Calculated properties

Cs2Li3At5 [C2/m], Pb substituting for Li (6-fold site), 1 in 9
functional: DFT (r2SCAN)
substitutional energy: 2.45 eV

orthorhombic AuKRbAs [Ama2]
functional: DFT (PBEsol)
lowest optical-branch frequency at the BZ center (negative for an imaginary mode): 43.33 1/cm